CuBe2GaTe4 (space group I-42m), temperature: 300 by DFT-HSE06 → lattice thermal conductivity in its best direction at 300 K by the Boltzmann equation in HSE06 19.62 W/(m K), mean lattice thermal conductivity with one isotope of each element at 300 K by the Boltzmann equation in HSE06 19.73 W/(m K), share of the heat-carrying phonons' scattering that is by four-phonon collisions at 300 K by the Boltzmann equation in HSE06 10.8 %, free path beyond which half of the heat is carried at 300 K by the Boltzmann equation in HSE06 188.6 nm, lattice thermal conductivity along a at 300 K by the Boltzmann equation in HSE06 19.62 W/(m K), lattice thermal conductivity along b at 300 K by the Boltzmann equation in HSE06 19.62 W/(m K)
TlNbTeO₆ (space group Ima2, no. 46) by DFT-r2SCAN → density 6.32 g/cm³, energy above competing phases -62 meV/atom, cohesive energy 4.89 eV/atom
Ga₂Se₅ (space group I4/m, no. 87) by DFT-r2SCAN → density 5.00 g/cm³, energy above competing phases 46 meV/atom, cohesive energy 3.07 eV/atom
Gd3CuO6 (space group P-1), temperature: 300 by Boltzmann equation in r2SCAN+U → mean width of the phonons, as a share of their frequency, at 300 K by the Boltzmann equation in r2SCAN+U 2.65 %, share of the lattice thermal conductivity that is tunnelling between modes at 300 K by the Boltzmann equation in r2SCAN+U 12.81 %
DyTiSi (space group P4/nmm, no. 129) by DFT-r2SCAN (remark: 4f moments left out) → net magnetic moment 0.2 μB per atom
Ag₂MgSiTe₄ (space group I4̄2m, no. 121) by r2SCANh, of the electrons alone, at long wavelengths → birefringence 0.140, refractive index 2.696
W₂Fe₃P (space group P6₃/mmc, no. 194) by DFT-r2SCAN → volume 12 Å³ per atom
Dy₂NiRuO₆ (space group P2₁/c, no. 14) by DFT-r2SCAN → bulk modulus 195 GPa